- tetragonal SrCu₂SiAs (I4mm, no. 107), at the lattice parameters of SrPd₂SiAs: DFT (LDA) electronic density of states near the Fermi level (within about 0.2 eV) 0.269 states/eV per atom
- monoclinic Sc₃RbCu₂O₆ (C2/m, no. 12): DFT (r2SCAN) formation energy from the elements -2.60 eV per atom